Simulation summary

Calculations on an O atom (bonded to 3 In and 1 Zn; 3.16 Å from the defect) at an O vacancy (charge 0; the missing O was bonded to 1 In and 3 Zn; nearest metals In at 1.5 Å, Zn at 1.5 Å, Zn at 2.4 Å, Zn at 2.9 Å and In at 3.5 Å) in amorphous In-Ga-Zn oxide (In:Ga:Zn = 5:1:6) with DFT (r2SCAN) (remark: such values missed their lab check; a learned potential made the glass; it may ionize in a larger cell) yield a ¹⁷O quadrupole coupling constant (C_Q) of 2.56 MHz and an asymmetry parameter η of the electric field gradient tensor of 0.54.

Calculations on an isolated slab with 8 metal-atom layers built from bulk ferroelectric Pca21 ZrO2 in the (011) orientation (polar axis c, with 3 NH3 taken up on each face per 38 Å² cell) with one-shot HSE06 on r2SCAN+rVV10 orbitals and geometries (remark: not checked against measurements; includes the effect of the field from its faces' net charge; it may have no barrier to the lower form; rough, as the bare film leaves this phase; only metastable) yield an energy of adsorption on the initially bare film, per NH3 (negative when energetically favoured) of -0.492 eV.